| crystal | system | method | remark | result |
|---|---|---|---|---|
| OH-terminated α-quartz SiO2(0001) (geminal silanols, 9.7 OH/nm²) | etch step (*O)Si(OH)3 + H2O(g) → *OH + Si(OH)4(g) (H2O breaking the last Si-O back bond; once the site has reacted with 1 H2O), 1.44 nm² cell | rev-vdW-DF2//r²SCAN+rVV10 | not checked against measurements; a better way to the gas may need less | desorption energy of the gas-phase product 1.39 eV |
| clean silicon (100) surface with buckled Si-Si dimers and p(2×2) periodicity | etch step (*Si)2(*SiF)SiF → the surface without it + SiF2(g) (SiF2 leaving, with its neighbour's F; once the site has reacted with 1 F2), 1.18 nm² cell | rev-vdW-DF2//r²SCAN+rVV10 | r2SCAN+rVV10 missed its lab check on desorption; for the first to leave a perfect terrace; its electronic state is in doubt; other bonds change too | desorption energy (E_des) of the gas-phase product 1.33 eV |
| chlorine-terminated Si(001)-2×1 surface | reaction AsH3(g) + Cl* → AsH2* + HCl(g) (exchange with a surface group; the two bonds swap partners) at a surface Ge atom next to Si, 2.36 nm² cell | rev-vdW-DF2//r²SCAN+rVV10 | not checked against measurements; includes a rearrangement after desorption | desorption energy E_des of the gaseous product -0.17 eV |